Simulation summary

r2SCAN gives tetragonal MgPd5Te (P4/mmm) an E_form of -0.47 eV atom⁻¹.
r2SCAN predicts that Ruddlesden–Popper SRO327 (I4/mmm) (remark: the magnetic order is undecided) has a max. atomic moment of 1.14 μ_B, a magnetisation μ0M of 0.30 T, a magnitude of the spin polarisation P at the Fermi energy of 84 % and an energy change from FM to the most stable non-FM ordering of 0.0 meV per magnetic atom.
r2SCANh predicts that hexagonal Zn2Zr3O8 (P63mc) has a calculated electronic band gap of 4.76 eV.
r2SCAN+rVV10 gives chalcopyrite silver indium disulfide (I-42d) a shear modulus G of 13 GPa and a Young's modulus (Y) of 38 GPa.
r2SCAN predicts that tetragonal Ag6CdGa (P4/mmm) has a mass per unit volume of 9.88 g/cm3, an energy relative to competing phases of 17 meV/atom, an atomisation energy per atom of 2.66 eV atom⁻¹ and a density of states at the Fermi level of 0.29 per eV per atom.
r2SCAN+rVV10 gives monoclinic La3SbTe3 (P21/m) a shear modulus G of 16 GPa and a Young's modulus (Y) of 40 GPa.
r2SCAN, for the best-conducting or the mean polarisation predicts that orthorhombic Sc5Hf5Ge6 (Amm2) (remark: above a zero of ε1 at 0.31 eV that is too damped to count) has an energy of the first plasmon for the polarisation of highest conductivity or averaged over polarisations of 16.87 eV.
HSE06 predicts that Dy2O2Te (I4/mmm) (remark: 4f levels left out) has a calculated electronic band gap of 1.68 eV.